1. Ti3Au5 (P4/mmm): rSCAN magnetic moment 0.30 Bohr magnetons per atom
2. CoCu3Al3 (R3m): HISS magnetic moment 0.26 Bohr magnetons per atom
3. Pt4NiCu5 (C2/m): LDA+SOC magnetic moment 0.00 Bohr magnetons per atom
4. cubic MgErNi$_{4}$ (F$\bar{4}$3m, No. 216): PBEsol+SOC magnetic moment 0.46 Bohr magnetons per atom
5. cubic Fe$_{7}$InN$_{2}$ (Fm$\bar{3}$m, No. 225), -0.75% biaxial strain in the (001) plane: DFT (PBEsol) magnetic moment 1.16 Bohr magnetons per atom
6. CsCo2Se2 (I4/mmm): r2SCAN meta-GGA magnetic moment 0.99 Bohr magnetons per atom
7. rhombohedral UCo$_{3}$ (R$\bar{3}$m, No. 166), +4.5% biaxial strain in the (0001) plane, other dimensions held: PBEsol+SOC (remark: doubtful) magnetic moment 0.14 Bohr magnetons per atom
8. MnPtCu2 (I4/mmm), spins 120° spiral: DFT (PBEsol) magnetic moment 0.00 Bohr magnetons per atom
9. tetragonal ScFeO$_{3}$ (P4mm, No. 99): LDA+U magnetic moment 0.00 Bohr magnetons per atom
10. orthorhombic Mo$_{5}$Co (Cmmm, No. 65): r2SCAN meta-GGA magnetic moment 0.40 Bohr magnetons per atom
11. tetragonal Sr$_{2}$CaRuO$_{6}$ (I4/m, No. 87), -2.4% biaxial strain in the (001) plane: r2SCAN meta-GGA magnetic moment 0.20 Bohr magnetons per atom
12. triclinic C$_{14}$H$_{8}$Fe$_{2}$N$_{6}$O$_{4}$S$_{4}$ (P$\bar{1}$, No. 2), at 6 GPa: rVV10 (remark: doubtful: the cell isn't fully relaxed) magnetic moment 0.05 Bohr magnetons per atom